formula, symmetry, case, functional, remark, result
Co/Si-terminated CoSi2(110) with adsorbed CH3CNHCH2, -, -, rev-vdW-DF2, -, minimum adsorbate–surface C–Si distance 1.89 Å; minimum adsorbate–surface N–Co distance 2.02 Å; minimum adsorbate–surface C–Co distance 2.02 Å; longest C–N bond in the adsorbed species 1.48 Å; C–C bond distance in the adsorbate 1.50 Å
Sn at the Σ3 (111)[1-10] symmetric tilt grain boundary (coherent twin) in fcc Ir, -, "substituting for Ir, 5.21 solute atoms per nm²", r²SCAN + Landauer transport, this method missed its lab check on pure metals' clean boundaries; may not be converged, added area-specific resistance vs. the undoped boundary 0.444 fΩ m²; resistance-area product 0.542 fΩ m²; electron reflection coefficient R (mean) 50.7 %; Landauer conductance per unit area 0.9346 ×10¹⁵ S/m²
hafnium zirconate, "Pc, No. 7", "rhodium on the hafnium site, total spin moment of 1 μB in the -4 charge state and 0 μB in the -5 charge state, with a metastable structure in the -4 charge state", HISS, it has rearranged away from the named sites; one charge is never the lowest (negative U); the host also self-traps holes; such values missed their lab check, "Eem^vert (h⁺ capture, initial q = -5) 4.26 eV"
bimolecular gas-phase abstraction step Br + Ga(C2H5)3 → Ga(C2H4)(C2H5)2 + HBr, -, -, ωB97X-D3(BJ), -, "q_Ga (Hirshfeld, product 1) 0.42 e; newly formed Br–H bond distance in product 2 1.42 Å; second-product Mayer bond order for the newly created Br–H bond 0.99; Hirshfeld charge on Br in the second product -0.10 e"
amorphous In2O3, -, "reaction In-O + NH3 → In-NH2 + H-O of one molecule with one In-O bond, at one 2.1 Å bond picked for a low transition state, with the attacked In bonded to 5 O, and the leaving O to 4 In at angles of 109°, 122° and 123° to the bond", transition-state theory on r²SCAN+rVV10, "not checked against measurements; a learned potential made the glass; other bonds change too; includes the molecule's move from another atom, where it may react more easily; leaves out any barrier to the bond's final parting; no tunnelling or back reaction", "lg A at 25 °C (prefactor A in s⁻¹, incl. ZPVE contribution) 14.9; lg A at 400 °C (prefactor A in s⁻¹, incl. ZPVE contribution) 13.9; lg A at 900 °C (prefactor A in s⁻¹, incl. ZPVE contribution) 13.6"
tantalum(III) nitride, "P-62m, No. 189", "zinc diffusion via vacancies, substitutional on the Ta site, paired with V_Ta", PBEsol on r²SCAN geometries, not checked against measurements; may not be converged with the cell's size, impurity–vacancy binding energy (positive if attractive) -0.11 eV
RuTi, "Pm-3m, No. 221", "silicon impurity atoms dissolved, chemical potentials bounded by the elemental phases or spontaneous vacancy formation, competing compounds not considered", RPBE on r²SCAN geometries, the same calculation in r2SCAN missed its lab check; this route is in doubt, "Q (V_Ru mechanism, equilibrium, Ru-rich, from the most stable site) 8.57 eV; Q (V_Ti mechanism, equilibrium, Ru-rich, from the most stable site) 4.43 eV; Q (V_Ru mechanism, equilibrium, Ti-rich, from the most stable site) 4.57 eV; Q (V_Ti mechanism, equilibrium, Ti-rich, from the most stable site) 6.35 eV"
β-Ga2O3 (C2/m) with S on 1.11% of the O sites (6.3×10²⁰ cm⁻³), -, "periodic array of neutral dopants, site beside 3 Ga (1 of them tetrahedral), at the undoped r2SCAN lattice, no spin-orbit coupling", TASK on r²SCAN geometries, not checked against measurements, "theoretical center of gravity of the in-gap impurity band relative to the valence-band maximum 0.38 eV; theoretical lowest energy of the dopant-induced band in the gap, referenced to the top of the valence band 0.25 eV; theoretical upper limit of the impurity-induced band of gap states above the valence band maximum (VBM) 0.52 eV; electron occupancy of the impurity band in the bandgap 100 %; projection of the in-gap impurity band onto the S atom 31 %; weight of the in-gap impurity band on the neighbors of S 6 %"
gaseous Pt(CO)2(PMe3)⁻, -, "doublet, anion of: dicarbonyl(trimethylphosphine)platinum", ωB97X-D3(BJ), -, Pt(center)–C(ligand) distance 1.896 Å; distance between Pt and P 2.251 Å; angle between two Pt–C bonds 136 degrees; smallest C–Pt–P valence angle 111 degrees; largest C–Pt–P bond angle 113 degrees
beta-gallium sesquioxide, -, "manganese on the gallium site, charge -1, spin 5/2, on the Ga site with 6 O at a mean 2.00 Å, about Cs symmetry, nucleus: O with 2 Ga at 1.80 Å and 1 Mn at 2.06 Å, 2.06 Å from the atom with the most spin", HSE06, -, l = 1 component of the spin population in the atom's PAW sphere 0.019 electrons
Si dangling bond back-bonded to two Si and one O near the HfO2/Si(001) interface, -, "0.4 Å into the Si from interface 1, the upper (001) face of Si against HfO2, total charge 0, reaction: Si-H → H in one of that atom's back bonds", r2SCAN, one path at one site in one model; only H's modes are counted; the same calculation in HSE06 missed its lab check, "ZPE correction to the forward barrier (H) -0.063 eV; ΔZPE of the forward barrier for D -0.045 eV; zero-point energy correction to the reverse barrier for hydrogen -0.030 eV; change in reverse barrier height due to zero-point energy, D case -0.021 eV; ZPE(final state) − ZPE(initial state), H isotope -0.033 eV; ZPE correction to the reaction energy (D) -0.023 eV"
oxygen vacancy with 2 adjacent Hf replaced by 2 Al near the interface between amorphous HfO2 and amorphous InGaZnO4, -, distance from interface 1 into the amorphous HfO2: 5.7 Å, r2SCAN, one site in one model; one charge is only metastable; the glass itself may hold the carrier; the defect moves or rebonds away from this site; the same calculation in HSE06 missed its lab check, "Et − Ev (+1/0), a-InGaZnO4 0.01 eV"
solid Cr(C13H19)2 (C13H19 has SMILES C=C(C)[CH-]C1=CCC2CC1C2(C)C), -, "molecular crystal, space group P212121, 8 formula units per primitive cell", rev-vdW-DF2, this method missed its lab check on differences between like compounds; this functional's sublimation energies depend on the pseudopotentials, "static-lattice sublimation energy 134.4 kJ mol⁻¹; ΔH_subl at 298 K (est., static energy less 2RT) 129.4 kJ mol⁻¹; static sublimation energy without molecular relaxation 138.1 kJ mol⁻¹; energy change on relaxing an isolated molecule from its crystal geometry -3.7 kJ mol⁻¹"
A-lanthanum sesquioxide, -, "carbon on the oxygen site, net magnetization 2 μB (q = +2), 1 μB (q = +1)", DD-r²SCAN + one-dimensional multiphonon theory with HSE06 coupling, "one charge is never the lowest (negative U); other routes probably dominate; such values missed their lab check badly, and real capture can be far faster", "direct NMP electron capture cross section, 300 K, charge state +2 1.2e-19 cm²"
molybdenum hemicarbide, "Pbcn, No. 60", iron interstitial, PBEsol on r²SCAN geometries, -, "Fe site moment, m(Fe) 0 μB"
"thermal ALD of NiAl on Al/Ni-terminated NiAl(110) from Ni(EtCp)2, then Al(CH3CH(CH2)CH3)3", -, "doses: 10 Pa for 2 s then 100 Pa for 10 s, with 5 s purges", a mean-field microkinetic model on optB88-vdW//rev-vdW-DF2 (worse than guessing on published processes), "this model missed its lab check; growth from the precursor alone may be false; the model has no sink for the precursor's carbon, so any that stays limits growth; no growth of NiAl, with solid C favoured; that may be false, as this functional puts deposition too far uphill; not yet steady", net Al growth per cycle at 300 °C 0.11 atoms/nm²; net Ni growth per cycle at 300 °C 0.00 atoms/nm²